Simulation summary

With rev-vdW-DF2, we obtain for the band of the Si-O stretch of OH bonded to Si (mixed with the bend of OH bonded to Si; motion of the slab's own bonds; 6 modes per cell) at the reacting site before the step O-H* + SiMe3(OMe) → O-SiMe2(OMe)* + CH4 on α-cristobalite SiO2(101) surface with 4.9 single silanol groups per nm² (1.6 nm² cell) (remark: not checked against measurements) an absolute IR intensity A per cell (E-field perpendicular to the surface) of 410 km/mol.
Calculations on the band of the torsion of SiH bonded to Ge (mixed with the bend of H bonded to two Si; one mode per cell) at the reacting site after the step SiH2Cl* → SiH* + HCl(g) (at two bonded surface atoms (Ge-SiH2Cl and Ge-H)) on Si(110) with adsorbed H covering the rest of the surface (1.3 nm² cell) with PBEsol (remark: not checked against measurements; the product may have lower forms) yield an absolute IR intensity A per cell (E-field perpendicular to the surface) of 1.1 km/mol.
Calculations on the band of the bend of NH bonded to two Si (the 3rd highest in wavenumber of 3 such; one mode per cell) at the reacting site after the step N-H* + Si(nPr)Cl3 → N-Si(nPr)Cl2* + HCl on NH2/NH-terminated β-Si3N4(0001) (6.0 NH2 nm⁻², 6.0 NH nm⁻²) (1.5 nm² cell) with PBEsol (remark: not checked against measurements; the product may have lower forms; rough, from few k-points) yield a per-cell infrared absorption intensity summed over x and y in the surface plane of 110 km/mol.